In2Ga2Sn5S16 (No. 164) was studied in HSE06+D3, where its computed E_gap equals 0.44 eV.

Within r2SCAN, LaPt3S4 (No. 223) is found to have a formation energy per atom of -1.08 eV atom⁻¹.

LuRe2SiC (No. 63) was studied in r2SCAN, where its volume equals 15.2 Å³ per atom.

Within r2SCAN+U, Ba5Ni3Ga2O14 (No. 164) is found to have a formation energy per atom of -2.10 eV atom⁻¹.

ErNi2Si2 (103) (No. 139) was studied in RPBE, where its adsorption energy of intact N2 (RPBE) equals -0.27 eV.

Ge, doped with 10^20.25 cm⁻³ Ga, grown at 600 °C was studied in our DFT code (r2SCAN), where its log10 p (cm^-3) equals 20.25.

Within PBE, LiPtAl2 (111) (No. 225) is found to have a work function Φ of 3.37 eV.

cubic BN, doped with 10^17.9 cm⁻³ Be, grown at 1300 °C with anion share 0.9 was studied in our DFT code (r2SCAN), where its log10 p (cm^-3) equals 17.30, its log₁₀(solubility/cm⁻³) equals 18.88 and its thermodynamic supersaturation equals -0.602 eV.

BP doped to 10^19.05 cm⁻³ with beryllium and grown at 1100 °C with the anion chemical potential a fraction 0.6 of the way from the anion-poor to the anion-rich limit was studied in VASP (PBEsol with hybrid band edges), where its log10 p (cm^-3) equals 18.83, its acceptor depth equals 0.0792 eV, its log₁₀(solubility/cm⁻³) equals 18.78 and its thermodynamic supersaturation equals 0.147 eV.

CeOs2RhB2 (No. 65) was studied in r2SCAN, where its theoretical density equals 13.34 g/cm³, its energy relative to competing phases equals 16 meV/atom, its atomization energy per atom equals 6.88 eV atom⁻¹ and its DOS at E_F equals 0.79 per eV per atom.

Within r2SCAN, a H interstitial defect (H_{i}) in CaPd6Sb (No. 225) is found to have an E_bind (single H interstitial) of 0.26 eV, a volume change on inserting one H atom of 2.4 Å^3 and a difference in total cell magnetic moment (with minus without one interstitial H atom) of 0.00 μB.

K3Cu3As2 (0001) (No. 166) was studied in r2SCAN+rVV10, where its VBM depth below vacuum (semi-local functional) equals 2.24 eV and its semilocal electron affinity χ = E_vac − E_C equals 0.89 eV.